Within DD-PBE0 on HSE06 geometries, the complex formed by nitrogen incorporated on the oxygen sublattice and nitrogen incorporated on the oxygen sublattice in baddeleyite (zirconium dioxide) (charge +2, spin 1, on the O site with 3 Zr at a mean 2.09 Å and the O site with 3 Zr at a mean 2.09 Å, about C1 symmetry, nucleus: Zr with 6 O at 2.07 to 2.26 Å and 1 N at 2.28 Å, 2.28 Å from the atom with the most spin) (remark: the ground state is unsure; the isotropic part lacks core polarization) is found to have a Zr-91 spin-dipolar hyperfine constant A_dip (A∥ = A_iso + 2A_dip) of -4.03 MHz.